First-principles data

[HSE06-D3(BJ)//r²SCAN+rVV10] α-cristobalite SiO2(101) with 4.9 single silanols per nm², reaction O-AlCl2* + OH → O-AlCl(OH)* + Cl (ligand's substitution by a radical; following O-H* + AlCl3 → O-AlCl2* + HCl; the grafted Al is bonded to one O and one OH of the surface), 1.63 nm² cell (remark: not checked against measurements): transition-state energy (relative to the separated reactants) = -0.69 eV, reverse barrier (from the adsorbed products) = 0.21 eV